DFT results

| Compound | Space group | Case | Theory | Remark | Result | lab value |
|---|---|---|---|---|---|---|
| HfRuRhGa | F-43m, No. 216 | - | PET-OMat-S (machine-learned potential) | - | isotropic shear modulus μ (Hill approximation) 94.27 GPa; isotropic Young's modulus in the Voigt–Reuss–Hill (VRH) scheme 242.9 GPa; elastic stiffness constant C<sub>11</sub> 316.1 GPa; elastic stiffness constant C<sub>12</sub> 128.8 GPa; elastic stiffness constant C<sub>44</sub> 94.67 GPa; Poisson's ratio from the Hill-averaged bulk and shear moduli 0.288 | - |
| wurtzite beryllium monoxide | - | +2% biaxial strain in the (10-10) plane, other dimensions held | HSE06 hybrid DFT | - | calculated min. direct gap 9.106 eV | unstrained BeO (P63mc): band gap = 10.5 eV (300 K, average over anisotropy) |
| CBrN | Pmmn, No. 59 | at 4 GPa | HSE06+D3 | - | calculated bandgap 5.75 eV | - |
| In2GaAlP4 | Cm | - | DFT (PBEsol) | - | volume per atom 22.8 Å^3/atom | - |
| Mg<sub>4</sub>Se<sub>3</sub>O | P-43m, No. 215 | - | DFT (PBEsol) | - | volume per atom 21.6 Å^3/atom | - |
| Cd<sub>2</sub>Sn<sub>2</sub>AsSb<sub>3</sub> | C2, No. 5 | +1.5% uniaxial strain along [100] | GAM | - | ΔE vs. the undeformed cell 0.920 meV/atom; longitudinal stress in uniaxial tension (+) or compression (−) 0.605 GPa | - |
| Hg<sub>5</sub>S<sub>3</sub>Te<sub>2</sub> | I-4m2, No. 119 | - | PET-MAD-S 1.6 (machine-learned potential) | - | elastic stiffness constant C<sub>44</sub> 19.70 GPa; Poisson's ratio from the Hill-averaged bulk and shear moduli 0.369; v<sub>L</sub> (polycrystal) 2.919 km s⁻¹; v<sub>t</sub> (polycrystal) 1.329 km s⁻¹; θ<sub>D</sub> from elastic constants 144.2 K | - |
| LaPdGa<sub>2</sub>Al<sub>4</sub> | P4/mmm, No. 123 | - | DFT (PBEsol) | without LO-TO splitting | highest-frequency Γ mode without LO–TO splitting 344 cm^-1 | - |